Simulation summary

ordered Hf0.5Zr0.25Ti0.25Se2 (P1), Sb_Se center (site 4 of 8), 1 in 16
functional: r²SCAN
remark: doubtful: it includes the strain energy of another functional's geometry
substitution energy: 2.8 eV

La5Pd2Al (Fmmm)
functional: r²SCAN
near-Fermi-level density of states (DOS, window half-width ≈ 0.4 eV): 1.075 states/eV per atom